Computed values

## alpha-quartz SiO₂, As–H defect pair (As_Si–Hᵢ), spin-polarized, total moment 1 μB at charge state -1 and 0 μB at charge state -2, not the lowest-energy structure but a metastable one at charge state -2
DD-r2SCAN results
remark: it has rearranged away from the named sites; one charge is never the lowest (negative U); the pair isn't bound at some charges
double acceptor level (1-/2-) above Ev: 9.48 eV
double acceptor level (1-/2-) below Ec: 1.10 eV

## ceria (CeO2) (Fm-3m), Y on Ce's site
r2SCAN with HSE06 band edges results
remark: r2SCAN misplaces the host's 4f levels; less sure for a partly filled d or f shell; the host's gap may be too narrow; the carriers probably lie mostly on the host's atoms; this method missed its lab check
double donor level (2+/1+) above Ev: 0.84 eV
double donor level (2+/1+) below Ec: 2.79 eV
transition level (1+/1-) above Ev: 0.89 eV
transition level (1+/1-) below Ec: 2.74 eV

## AlN, Zn dopant on an Al site (Zn_Al)
HSE06 results
remark: a lower state may be missing; the host's gap may be too narrow; not checked against measurements
donor level (1+/0) above Ev: 0.16 eV
donor level (1+/0) below Ec: 5.44 eV
acceptor level (0/1-) above Ev: 0.90 eV
acceptor level (0/1-) below Ec: 4.69 eV
lab value: AlN (wurtzite, P63mc): defect level above the valence band = 740 meV (film, for Zn, acceptor, photoluminescence)

## freestanding GaTe monolayer with one Te vacancy
rev-vdW-DF2 results
remark: such values missed their lab check
acceptor level (0/1-) above Ev: 1.32 eV
acceptor level (0/1-) below Ec: 0.13 eV
CTL (0/-1) w.r.t. vacuum: -4.18 eV
double acceptor level (1-/2-) above Ev: 1.87 eV
double acceptor level (1-/2-) below Ec: -0.42 eV
CTL (-1/-2) w.r.t. vacuum: -3.63 eV